Computed values

Q: What does RPBE//rev-vdW-DF2 give for the reaction AlH(CH3)2* → Al(CH3)2* + H* on Al-terminated Al3Ta(110) precovered with 3.6 N(CH3)2 per nm² (1.4 nm² cell) (remark: this method puts whole depositions too far uphill; the layer rearranges into a higher form than its reference, and a lower one may exist)?
A: The reaction energy (each species adsorbed separately) is -0.36 eV.

Task: estimate the RPBE//rev-vdW-DF2 result for the RhCl(CO)$_{2}$ + Al → Rh(CO)$_{2}$ + AlCl reaction with all species adsorbed on Rh(100) (remark: this method puts whole depositions too far uphill).
Answer: reaction energy (each species adsorbed separately) -1.01 eV

Task: estimate the r²SCAN+rVV10//rev-vdW-DF2 result for the reaction CC(O)CCHO* + O* → CC(O)CCO* + OH* on Ir(100) (remark: not checked against measurements).
Answer: reaction energy (each species adsorbed separately) 0.21 eV

Q: What does rev-vdW-DF2 give for the bond-breaking step that turns adsorbed SiCl$_{2}$F$_{2}$ into adsorbed SiCl$_{2}$F plus fluorine adatom on Si/Ti-terminated Ti$_{5}$Si$_{3}$(0001) (remark: not checked against measurements; the program warned about an electronic state)?
A: The reaction energy (each species adsorbed separately) is -1.50 eV.

Task: estimate the RPBE//r²SCAN+rVV10 result for the reaction CoCp(CO)2 → Co(C5H5)(CO)* + CO* (dissociative adsorption) on bare Pt(111) facet (1.07 nm² cell) (remark: not checked against measurements; a structure isn't fully relaxed; its electronic state is in doubt).
Answer: reaction energy (from the separated reactants to the product) -1.09 eV

Q: What does r²SCAN on r²SCAN+rVV10 geometries give for the reaction Si-O + H2 → Si-H + H-O of one molecule with one Si-O bond in amorphous ZrSiO4 (at one 1.64 Å bond picked as typical, with the attacked Si bonded to 4 O, and the leaving O to 2 Si at an angle of 120° to the bond) (remark: the same calculation in r2SCAN+rVV10 missed its lab check on reaction energies; a learned potential made the glass; other bonds change too; the search is unsure in glasses with a metal)?
A: The reaction energy (from the free gas and the empty glass, negative if favourable) is 1.82 eV.

Q: What does rev-vdW-DF2//r²SCAN+rVV10 give for the reaction C2H5* → H* + C2H4(g) (β-hydride elimination; the group's β H atom goes to the Ge atom that bore the alkyl) at the two atoms of one dimer (Ge-C2H5 and Ge-H) on otherwise H-covered Ge(001)-2×1 (2.56 nm² cell) (remark: not checked against measurements; other bonds change too)?
A: The reaction energy (to the separated products) is 2.37 eV, the reaction energy (to the adsorbed products, before desorption) is 2.22 eV and the desorption energy of the gaseous product is 0.15 eV.

Q: What does r²SCAN on r²SCAN+rVV10 geometries give for the reaction Nb-O + HF → Nb-F + H-O of one molecule with one Nb-O bond in Nb$_{2}$O$_{5}$ with an amorphous structure (at one 1.83 Å bond picked as typical, with the attacked Nb bonded to 5 O, and the leaving O to 2 Nb at an angle of 136° to the bond) (remark: the same calculation in r2SCAN+rVV10 missed its lab check on reaction energies; a learned potential made the glass; other bonds change too; the search is unsure in glasses with a metal; the attacked bond doesn't fully break)?
A: The reaction energy (from the free gas and the empty glass, negative if favourable) is -0.33 eV.